formula & case & method & zero-point vibrational energy [eV] & lowest harmonic wavenumber ν̃_min [cm⁻¹] & highest harmonic frequency [cm⁻¹] \\
\hline
gaseous GaBr3(CO)⁻ & doublet, anion of: tribromo(carbonyl)gallium & ωB97X-D3(BJ) & 0.244 & 42 & 1900 \\